Simulation summary

tetragonal P42/nmc Hf0.25Zr0.75O2 with Mg substituting 6.25% of the cation sites and charge-compensating vacancies on 3.12% of the O sites, stress-free, one quasi-random Zr23Hf7Mg2O62 cell; r2SCAN (remark: the same calculation in r2SCAN+rVV10 missed its lab check; the tetragonal cell has distorted in this method); energy relative to the polar orthorhombic Pca2_1 phase -1.3 meV per formula unit
Gd-doped m-Hf0.25Zr0.75O2 (P21/c), 12.5 cat% Gd, with 3.12% compensating O vacancies, stress-free, one quasi-random Zr21Hf7Gd4O62 cell; PBEsol (remark: not checked against measurements; the polar phase is strongly distorted; a more distorted form of the stress-free polar phase is lower); energy relative to the polar orthorhombic Pca2_1 phase -47.1 meV per formula unit